Calculated properties

Task: estimate the DFT-r2SCAN result for a Zn atom (bonded to 4 O; 2.66 Å from the defect) at interstitial H (charge -1; as a hydroxyl; nearest metals Zn at 2.2 Å, In at 2.4 Å, Zn at 2.4 Å, Zn at 2.7 Å and Zn at 3.0 Å) in amorphous In-Ga-Zn-O (In:Ga:Zn = 1:1:2) (remark: not checked against measurements; a learned potential made the glass; it may ionize in a larger cell; metals trap two of the electrons, and in HSE06 such forms are almost never as stable as charge +1; without the cell's charged background, about 0.2 eV higher per unit of positive charge; with the core hole its sign may differ).
Answer: Zn 1s binding energy shift in the initial-state approximation, relative to the Zn mean in the pristine film -0.24 eV and initial-state contribution to the Zn 1s binding energy shift, referenced to the same atom with no defect present 0.05 eV

Q: What does PBEsol on HSE06 geometries give for a substitutional Li impurity at the Ga site paired with a H interstitial (Li(Ga)–H(i)) in beta-gallia [C2/m] (charge +1, spin 1, on the Ga site with 4 O at a mean 1.84 Å, about Cs symmetry, nucleus: Ga with 4 O at 1.82 to 1.89 Å, 1.89 Å from the atom with the most spin, mean of 2 alike) (remark: the sign means little, as η is near 1)?
A: The ⁶⁹Ga quadrupole coupling constant is 17.8 MHz.

Q: What does DFT-PBEsol give for B and Gd co-doped wurtzite AlN (8.33% and 8.33% of cation sites, respectively) (zero pressure, single Al40B4Gd4N48 SQS realization, uniform (no nucleation or domain walls) switching through the layered hexagonal structure) (remark: not checked against measurements)?
A: The polarisation switching barrier is 250.1 meV per formula unit and the total energy change on polarization reversal with the dopant configuration frozen is -8.6 meV per formula unit.

Q: What does B2GP-PLYP-D3(BJ)//ωB97X-D3(BJ) give for the gas-phase ion-pair formation e⁻ + AsH2(hmds) → AsH(hmds)⁺ + H⁻ + e⁻ (hmds: bis(trimethylsilyl)amido) (remark: not checked against measurements)?
A: The thermochemical threshold E_th(0 K) is 8.83 eV.

Task: estimate the r2SCAN molecular dynamics result for one impact of a neutral 75 eV Ar atom on clean (110)-oriented molybdenum surface (normally incident on a substrate at 0 K, aimed 0.1 Å off the outermost molybdenum atom, along a line 0.10 Å from top-layer molybdenum and 1.47 Å from molybdenum 2.1 Å beneath the top, depths from the outermost substrate atom, negative on the vacuum side) (remark: one trajectory, not a mean).
Answer: depth of the incident particle at 22.6 fs -1.25 Å, depth of the incident particle at 30.3 fs -1.86 Å, depth of the incident particle at 37.5 fs -2.48 Å, depth of the incident particle at 44.8 fs -3.10 Å and depth of the incident particle at 52.1 fs -3.72 Å

Q: What does rev-vdW-DF2 give for the band of the O-H stretch of weakly hydrogen-bonded OH2 bonded to Y (one mode per cell) at the reacting site after the step Y-O-H* + HfCl4 → Y-O-HfCl3* + HCl (earlier: YCp3 binds at O-H and loses Cp as CpH, then H2O replaces the grafted group's Cp with OH, releasing CpH (twice)) on α-cristobalite SiO2(101) slab bearing 4.9 single silanols (≡Si-OH) per square nanometer of surface (computational cell 1.6 nm² in area) (remark: such values missed their lab check in r2SCAN+rVV10; one OH had gained or lost an atom beforehand, which the equation doesn't show; the product may have lower forms)?
A: The harm. freq. is 3496 cm-1.

Q: What does rev-vdW-DF2 give for a 0°-aligned MgBr2-on-SnSe2 heterobilayer in the AbC AbC registry (stacking written from the bottom layer up, anion sites capitalized, lattice mismatch fully accommodated by strain) (remark: not checked against measurements; sensitive to the choice of valence shells)?
A: The vdW gap d_vdW (atomic plane to atomic plane) is 3.208 Å.

Q: What does HSE06 ΔSCF on r2SCAN geometries give for an In atom (neighbours O at 2.11, 2.13, 2.21, 2.25, 2.28 and 2.28 Å; nearest metal In at 3.26 Å; 2.57 Å from the defect) at interstitial H (charge +1; as a hydroxyl; nearest metals Zn at 2.5 Å, In at 2.6 Å, In at 2.6 Å, Zn at 2.7 Å and In at 2.8 Å) in amorphous oxide of In and Zn in the atomic ratio 2:1 (remark: not checked against measurements; a learned potential made the glass; without the cell's charged background, about 0.2 eV higher per unit of positive charge)?
A: The In 3d core-level binding energy shift relative to the In average in the defect-free film is -0.06 eV.